* monoclinic LiTl2GaI4 (P2/m): r²SCAN+rVV10 V/N 36.1 Å3/atom